Calculated properties

monoclinic ZrO2 (P2_1/c), Te-on-O substitution (Te_O), q = +1, S = 1/2, 3-fold coordinated O site with a mean Zr–O distance of 2.09 Å, approximate C1 symmetry
functional: HSE06 hybrid DFT
remark: this charge is never the stable one
net spin on all the O atoms: 0.41 electrons
net spin on all the Te atoms: 0.45 electrons
net spin on all the Zr atoms: 0.14 electrons